Calculated properties

GGA-PBEsol predicts that monoclinic CrAs2 (chromium diarsenide) (C2/m) (+4.5% uniaxial strain parallel to [001]) has an average volume per atom of 15.1 Å³ per atom.